First-principles data

When Ca$_{4}$Cu (Pm$\bar{3}$m) is calculated with MS2, the volume is 37.1 Å³/atom.
When VRuPtAu (Pmmm) (+3% (100) biaxial strain, out-of-plane dimension fixed) is calculated with GGA-PBEsol, the theoretical band gap is 0.00 eV.
We ran GGA-PBEsol on Ti2TaAl3 (Cmmm) and found that its lowest optical phonon at the zone centre (negative if imaginary) is 189.8 cm⁻¹, its electron-phonon coupling constant λ is 0.465 and its electrons' mean free path at 300 K is 6.096 nm.
When Sr$_{3}$Ti$_{2}$ZrO$_{9}$ (P$\bar{3}$m1) (-1.2% (0001) biaxial strain) is calculated with r²SCAN, the static dielectric constant is 210.1.
When ScPdAuSn (F$\bar{4}$3m) (same cell size and shape as ScPdCuSn) is calculated with GGA-PBEsol, the density of states within about 0.2 eV of the Fermi level is 0.382 states/eV per atom, the mean Fermi velocity is 6.355 10⁵ m/s, the Drude plasma energy (mean over directions) is 5.161 eV and the resistivity times mean free path, ρλ (mean over directions) is 12.71 10⁻¹⁶ Ω m².
When Ca$_{2}$MgNBi (P4/mmm) is calculated with PET-OMAD-S (machine-learned potential), the shear modulus (Hill average) is 50.76 GPa, the Young's modulus (Hill average) is 120.1 GPa, the elastic constant C11 is 126.9 GPa, the elastic constant C12 is 15.60 GPa, the elastic constant C13 is 41.14 GPa and the elastic constant C33 is 120.7 GPa.
We ran evGW0@r2SCAN on Cs$_{2}$LiAlCl$_{6}$ (Fm$\bar{3}$m) (P = 1 GPa) and found that its theoretical smallest direct gap is 7.222 eV.
We ran PET-OMat-S (machine-learned potential) on HfV$_{4}$Mo$_{3}$ (P4/mmm) and found that its elastic constant C44 is 18.75 GPa, its Poisson's ratio (Hill average) is 0.422, its longitudinal speed of sound in a polycrystal is 4.893 km/s, its transverse speed of sound in a polycrystal is 1.798 km/s and its elastic Debye temperature is 245.3 K.
When L21 GdPd$_{2}$In (+2% (001) biaxial strain) is calculated with GGA-PBEsol, the density is 10.42 g/cm³, the mean distance to the nearest neighbour is 2.929 Å, the shortest distance from In to its first shell of neighbours is 2.929 Å, the longest distance from In to its first shell of neighbours is 2.929 Å and the strain normal to the (001) plane is -2.552 %.
We ran r²SCAN on Y$_{2}$Pd$_{2}$PBiO$_{2}$ (P4mm) and found that its lowest optical phonon at the zone centre (negative if imaginary) is 47.50 cm⁻¹.
Experiment gives unstrained Cu (Fm-3m) a plasma energy of 8.9 eV. We ran AM05 on fcc Cu ([001]–[110] shear strain: +1.8%) and found that its density of states within about 0.2 eV of the Fermi level is 0.296 states/eV per atom, its mean Fermi velocity is 10.96 10⁵ m/s, its Drude plasma energy (mean over directions) is 9.148 eV, its resistivity times mean free path, ρλ (mean over directions) is 6.494 10⁻¹⁶ Ω m², its energy relative to the unstrained cell is 1.054 meV/atom and its shear stress is 1.672 GPa.
We ran GGA-PBEsol on KLiZn$_{3}$O$_{4}$ (Cm) (remark: without LO-TO splitting) and found that its highest zone-center phonon is 635 cm-1.
We ran LDA on LiAlC (F$\bar{4}$3m) and found that its theoretical band gap is 0.79 eV.
We ran r²SCAN on Ca$_{3}$SeC$_{3}$ (Cmmm) (+1% uniaxial deformation along [010]) (remark: without LO-TO splitting) and found that its highest zone-center phonon is 1665 cm-1.
When In$_{2}$Ga$_{5}$P$_{3}$As$_{4}$ (R3m) is calculated with HSE, the theoretical band gap is 1.38 eV.
When V2CdCl6 (C2/m) is calculated with HSE06+D3(BJ) (remark: not the ground state), the formation energy is -1.67 eV/atom.